First-principles data

According to a dielectric-dependent hybrid + spin-orbit coupling, LaAlxGa1−xO3 (x = 0.75)/PbTiO3, strained to LaAl0.75Ga0.25O3 (001) has a valence-band offset (LaAl0.75Ga0.25O3 minus PbTiO3) of -1.529 eV, a theoretical E_g(LaAl0.75Ga0.25O3) of 5.932 eV and a theoretical E_g(PbTiO3) of 2.160 eV.